Calculated properties

Zr6CN5 (Cmmm)
functional: r2SCAN+rVV10
density of electronic states g(E) within roughly 0.4 eV on either side of the Fermi level: 0.283 states/eV per atom

orthorhombic TiGeSi (Fdd2), Zr(Ti), dopant: Zr, 25%
functional: PBEsol
density of electronic states g(E) within roughly 0.4 eV on either side of the Fermi level: 0.348 states/eV per atom

TaMoS3Se (P3m1)
functional: PBE+D3(BJ)
remark: doubtful
density of electronic states g(E) within roughly 0.4 eV on either side of the Fermi level: 0.352 states/eV per atom

hexagonal Si2CGe (P63mc), B(C), 1 in every 8 substituted
functional: PBEsol
density of electronic states g(E) within roughly 0.4 eV on either side of the Fermi level: 0.162 states/eV per atom

orthorhombic FeIr2Ni4Ge (iron iridium nickel germanide) (Pmmm), Cu(Ni), 6.25% Cu-doped, at a (100) biaxial strain of -0.5% (ordered structure's axes)
functional: PBE
density of electronic states g(E) within roughly 0.4 eV on either side of the Fermi level: 0.895 states/eV per atom
DOS spin polarization near EF: -17.66 %
net μ_spin per cell: 21.41 Bohr magnetons
largest local magnetic moment (spin contribution): 2.864 Bohr magnetons

trigonal TaNb2C3 (tantalum niobium carbide) (P-3m1), Ti(Nb), 1 in every 8 substituted
functional: optB88-vdW
density of electronic states g(E) within roughly 0.4 eV on either side of the Fermi level: 0.356 states/eV per atom

hexagonal ordered W0.5Mo0.5N (P63/mmc), neutral O(i), simulation box of 32 atoms
functional: r2SCAN
remark: doubtful: the average over energy may be far from the value at the Fermi level itself, and can even change the other way
density of electronic states g(E) within roughly 0.4 eV on either side of the Fermi level: 0.322 states/eV per atom

trigonal NbSiC2 (P3m1)
functional: PBE
density of electronic states g(E) within roughly 0.4 eV on either side of the Fermi level: 0.284 states/eV per atom